PBEsol run on monoclinic Bi4Se4I3Br (space group Pm) (remark: doubtful: the cell and its end members may not have kept one structure) finished: E_mix (ref. BiSeI and BiSeBr, both Pnma) = 2.274 meV atom⁻¹